{"compound": "amorphous InGaZnO4 generated with a cooling rate of 270 K/ps", "system": "Ga atom (bonded to 4 O at 1.84 to 1.89 Å) (the lower in coupling of 2 such), defect-free, quenched sample 1", "method": "r²SCAN with semicore states", "remark": "such values missed their lab check; a learned potential made the glass", "quadrupole coupling C_Q of ⁷¹Ga [MHz]": -16.6}